Calculated properties

r²SCAN+D4 run on rhombohedral Mo₄P₃Te₂ [R3̄m] finished: bulk modulus = 74 GPa
DFT-r2SCAN run on BeGaBO4 [R-3] finished: bulk modulus = 192 GPa
r²SCAN+rVV10 run on monoclinic H₃PtRa [C2/c] finished: bulk modulus = 41 GPa
r²SCAN+U run on monoclinic Hg₂Ni₃O₈Te [C2/m] finished: bulk modulus = 74 GPa
DFT-r2SCAN run on tetragonal Co₃FeNi₄ [I4/mmm] finished: bulk modulus = 216 GPa
DFT-r2SCAN run on rhombohedral BeI₁₂Zr₆ [R3̄] finished: bulk modulus = 16 GPa
r²SCAN+rVV10 run on monoclinic AlNbO₈Sr₄ [P2₁/c] finished: bulk modulus = 102 GPa
DFT-r2SCAN run on orthorhombic Al₃As₃MgTe [Pmn2₁] finished: bulk modulus = 61 GPa
r²SCAN+rVV10 run on orthorhombic Cl₂F₂PbRb₂ [Pnma] finished: bulk modulus = 22 GPa
r²SCAN+rVV10 run on rhombohedral As₁₀In₁₃K₃ [R3m] finished: bulk modulus = 46 GPa
DFT-r2SCAN run on triclinic Ba₂HfLa₂Mg₃Nd₂O₁₈Ta₂ [P1̄] finished: bulk modulus = 147 GPa
DFT-r2SCAN run on CoMn4N5 [I4/m] finished: bulk modulus = 237 GPa
r²SCAN+rVV10 run on orthorhombic AsCdHgI [Pna2₁] finished: bulk modulus = 18 GPa
r²SCAN+rVV10 run on rhombohedral Au₃BiSb₃Y₃ [R3c] finished: bulk modulus = 88 GPa
DFT-r2SCAN run on tetragonal Al₂Cu₁₃S₁₆Sn [I4̄2m] finished: bulk modulus = 87 GPa
DFT-r2SCAN run on CsRbLa2Si2O8 [P21] finished: bulk modulus = 71 GPa
DFT-r2SCAN run on AlB2-type B₂Gd finished: bulk modulus = 150 GPa
DFT-r2SCAN run on rhombohedral B₃BiC₃PtSc₂ [R3] finished: bulk modulus = 120 GPa
DFT-r2SCAN run on orthorhombic-I O₂Zr finished: bulk modulus = 225 GPa [experiment: bulk modulus = 220 GPa (orthorhombic-I, powder, isothermal, high-pressure phase, extrapolated to zero pressure, K' assumed 5, diamond anvil cell XRD)]
DFT-r2SCAN run on trigonal BaBi₂Mg₂ [P3̄m1] finished: bulk modulus = 35 GPa
DFT-r2SCAN run on triclinic AlAsO₅Si [P1̄] finished: bulk modulus = 69 GPa
DFT-r2SCAN run on orthorhombic BBeMn₂ [Amm2] finished: bulk modulus = 146 GPa
r²SCAN+rVV10 run on monoclinic Cs₁₀F₃₀Hf₅O₂ [C2/m] finished: bulk modulus = 28 GPa
DFT-r2SCAN run on MgCu2 [Fd-3m] finished: bulk modulus = 104 GPa [experiment: bulk modulus = 88 GPa]